AgPb5Br12 (C2/m) by r2SCAN+rVV10 → nearest-neighbour Ag–Br distance 2.65 angstrom, nearest-neighbour Pb–Br distance 2.93 angstrom
KCaSbI6 (P312) by r2SCAN+rVV10 → nearest-neighbour Sb–I distance 3.03 angstrom, nearest-neighbour Ca–I distance 3.11 angstrom, nearest-neighbour K–I distance 3.45 angstrom
Rb2SmPuTe4 (P2/m) by r2SCAN+rVV10 → nearest-neighbour Sm–Te distance 3.15 angstrom, nearest-neighbour Pu–Te distance 3.16 angstrom, nearest-neighbour Rb–Te distance 3.62 angstrom
HfPtZn11 (C2/m) by r²SCAN → Zn–Zn nearest-neighbor distance 2.51 angstrom, nearest-neighbour Pt–Zn distance 2.53 angstrom, nearest-neighbour Hf–Zn distance 3.04 angstrom
Ag5Co2La4 (P2/m) by r²SCAN → Co–Co nearest-neighbor distance 2.26 angstrom, nearest-neighbour Co–Ag distance 2.77 angstrom, Ag–Ag nearest-neighbor distance 2.89 angstrom, nearest-neighbour La–Co distance 2.97 angstrom
GaIn5S7 (P21/m) by r²SCAN → nearest-neighbour In–S distance 2.53 angstrom, nearest-neighbour Ga–S distance 2.93 angstrom
AlCrCu (P4/nmm) by r²SCAN → Cr–Cr nearest-neighbor distance 2.47 angstrom, nearest-neighbour Cu–Al distance 2.52 angstrom
Ni3Sr (R-3m) by r²SCAN → Ni–Ni nearest-neighbor distance 2.35 angstrom, nearest-neighbour Sr–Ni distance 2.83 angstrom